Simulation summary

Calculations on B incorporated on the N sublattice in AlN (net charge +4, off-centre B in the optimised geometry, akin to an interstitial with an adjacent vacancy) with HSE06 hybrid DFT yield a d(B–N) for the 2 closest N neighboring B or its starting site of 1.48 Å, a k_stretch(B–N) for the 2 nearest N neighbouring B or its starting site of 17.0 eV/Å², a d(B–Al) for the 2 closest Al neighboring B or its starting site of 2.14 Å, a k_stretch(B–Al) for the 2 nearest Al neighbouring B or its starting site of 7.7 eV/Å², a B–Al distance for the 3rd nearest Al atom among the neighbors of B and of its initial site of 2.15 Å and a B–Al stretching force constant for the 3rd nearest Al among the neighbors of B and of its initial site of 8.7 eV/Å². Calculations on the gas-phase reaction SnH3Me → SnH2 + CH4 with ωB97M-V//PBE0-D3(BJ) (remark: not checked against measurements) yield an enthalpy of activation, ΔH‡, at T = 298 K for one step of 239.5 kJ mol⁻¹, a Δ‡G (one step, 298 K, 1 bar) of 236 kJ mol⁻¹, a Δ‡G (one step, 500 K, 1 bar) of 233 kJ mol⁻¹ and a Δ‡G (one step, 700 K, 1 bar) of 232 kJ mol⁻¹.